Computed values

1. F-terminated TiN(111) (a full F monolayer on the sites of the next N layer), tetrakis(dimethylamido)hafnium adsorbed, cell footprint 0.93 nm²: RPBE//r²SCAN+rVV10 (remark: not checked against measurements) adsorption energy for molecular (undissociated) adsorption, negative if favourable 0.81 eV